Computed values

## BiSbSeTe2 (R3m)
r2SCAN+D3(BJ) results
heat of formation: -0.25 eV per atom